First-principles data

RPBE on rescaled r²SCAN geometries predicts that cleavage along a (111) plane doped with S at Rh sites in Rh in Fm-3m (S areal density 4.0 nm⁻², i.e. 1 per 4 in-plane primitive cells, uncharged cell, interlayer spacing 2.19 Å at the cut) (remark: the same calculation in r2SCAN missed its lab check; may be of another magnetic state) has a relaxed ΔW_sep per S atom (bulk-to-surface E_seg, negative if embrittling) of -1.55 eV and a relative change in relaxed work of separation with respect to the pure crystal of -26.5 %.